Measurements on bulk ZnSiAs2 (chalcopyrite, I-42d) find a band gap of 1.7 eV (300 K, direct). The (110) face of chalcopyrite ZnSiAs₂ (t_film = 4.0 Å) was studied in HSE03, where its calculated band gap equals 1.64 eV.

The (110) surface of BaMg2N2 [P2/m] (10.7 Å film) was studied in PBE, where its surface energy equals -0.23 J/m2.

Within PBE, K₂AgNbS₄ [No. 70] (remark: doubtful) is found to have a mean electron effective mass of 2.40 m_e.

Within PBE, the (112̄0) face of InAlPSb [No. 156] (t_film = 6.4 Å) is found to have a mean distance to the nearest neighbour of 2.516 Å, a distance between the film's outermost nuclei of 5.214 Å and a shortest distance between two atoms of 2.351 Å.

The neutral F interstitial (Fᵢ) in ordered Ge₀.₂₅Si₀.₇₅O₂ [No. 5] (24-atom supercell) was studied in PBE+D3, where its net spin moment of the cell equals 1 μB and its largest spin moment on one atom equals 0.628 μB.

Ge substituting for Si (next to 2 Co, 2 Ni and 6 Si) in CoNi3Si8 [Cmmm] (12.5% Ge) was studied in AM05, where its density of states within about 0.4 eV of the Fermi level equals 0.223 states/eV per atom.

The (110) face of chalcopyrite AgGaS₂ (t_film = 8.2 Å) was studied in PBE, where its mean distance to the nearest neighbour equals 2.318 Å, its distance between the film's outermost nuclei equals 7.157 Å and its shortest distance between two atoms equals 2.185 Å.

Within PBEsol, WMo₃Pt₂Ag₂ [No. 6] is found to have a density of states within about 0.4 eV of the Fermi level of 0.815 states/eV per atom.

Experiment gives unstrained La2O3 (P-3m1) a band gap of 6.0 eV. La₂O₃ [No. 12] ((112̄0) biaxial strain, ε∥ = -4.5%) was studied in WC, where its calculated widest gap near the Fermi level equals 3.485 eV and its calculated gap between filled and empty levels equals 3.485 eV.

ordered Sn₀.₅Si₀.₅O₂ [No. 20] was studied in PBEsol, where its mean electron effective mass equals 0.55 m_e.

The (10-10) surface of wurtzite BP [P63mc] (5.5 Å film) was studied in PET-OMat-S (machine-learned potential), where its surface energy equals 1.48 J/m2.

Within revPBE+D3, a freestanding sheet of BiSbI₆ [No. 146] (2L) is found to have an electron affinity of 3.54 eV.

Nb incorporated on the Zr sublattice (NbZr) in ordered Hf₀.₇₅Zr₀.₂₅ [No. 25] (doped with 25% niobium) was studied in PBEsol, where its lattice constant a equals 3.143 Å, its lattice constant b equals 5.028 Å, its lattice constant c equals 5.451 Å, its mean distance from the doped site to its 12 nearest neighbours equals 3.096 Å and its change in volume per atom equals -1.327 %.

Within rev-vdW-DF2, a neutral Nb antisite on the Si site (NbSi) (site 1 of 3) in NbSi₃C₄ [No. 160] (32-atom supercell) (remark: doubtful: the average over energy may be far from the value at the Fermi level itself, and can even change the other way) is found to have a density of states within about 0.4 eV of the Fermi level of 0.323 states/eV per atom.

Within PBE, PdPtCd4MgZn [Fmm2] is found to have a formation energy of -0.23 eV/atom.

In the lab, (As2O5)3(H2O)5 (phase not stated) shows a formation enthalpy of -1007.5 kcal/mol (298 K). Within r2SCAN, H₅As₃O₁₀ [No. 2] (remark: doubtful: it includes the strain energy of another functional's geometry) is found to have a formation energy of -1.18 eV/atom.

SnPb3Se4 [Pm-3m] was studied in PBEsol (remark: doubtful: the cell and its end members may not have kept one structure), where its energy of mixing from SnSe and PbSe in the Fm-3m structure equals 3.921 meV/atom.

When CdF2 (fluorite, Fm-3m) is measured, the electron affinity is 4 eV (single crystal, photoemission yield). The (111) face of fluorite CdF₂ (t_film = 19.0 Å) was studied in PBEsol, where its electron affinity equals 5.44 eV.

Within optB86b-vdW, the (010) face of ordered PdGe₀.₅Si₀.₅ [No. 26] (t_film = 6.3 Å) is found to have a work function of 4.52 eV.

Within PET-OMat-S (machine-learned potential), the (110) face of TiSnSe₄ [No. 74] (t_film = 8.0 Å) is found to have a surface energy of 0.21 J/m2.

The (010) face of ordered Sr₀.₆Ca₀.₄O [No. 12] (t_film = 7.0 Å) was studied in SevenNet-0+D3(BJ) (machine-learned potential), where its surface energy equals 1.35 J/m2.

Li incorporated on the Zn sublattice (LiZn) in ordered Mg₀.₇₅Zn₀.₂₅O [No. 221] (substitution level 1/8) was studied in HSEsol (remark: doubtful: the moment doesn't fit the electron count, so bands are partly filled on this k-mesh), where its calculated widest gap near the Fermi level equals 4.326 eV, its calculated gap between filled and empty levels equals 0.000 eV, its net spin moment of the cell equals 0.502 μB and its largest spin moment on one atom equals 0.048 μB.

The (010) face of ZrMo₂N₃ [No. 36] (t_film = 7.5 Å) was studied in MACE-MPA-0 (machine-learned potential), where its surface energy equals 1.52 J/m2.

A freestanding sheet of 1T-HfSe₂ [No. 164] (4L) was studied in PBE+D3(BJ), where its electron affinity equals 5.07 eV.